crystal  case  theory  remark  result
Ir(111) with adsorbed BH2  -  r²SCAN+rVV10//rev-vdW-DF2  the same calculation in rev-vdW-DF2 missed its lab check  formation energy relative to BH3(g) and H2(g) -2.62 eV
Ru(0001) surface with a monolayer of hydrogen adsorbed at fcc hollow sites  C atom (in C5H9N2, which has no bond to the surface; bonded to H and 2 N) of reacted 1,3-dimethylimidazol-2-ylidene (turned into C5H9N2 (with H from the slab, with no bond to the surface)), adsorbate coverage of 0.99 per nm²  r²SCAN+rVV10  other products may be lower  bonded C–H distance 1.08 angstrom; bonded C–N distance 1.33 angstrom; vertical offset Δz from the highest non-H atom of the pre-adsorption surface 3.6 angstrom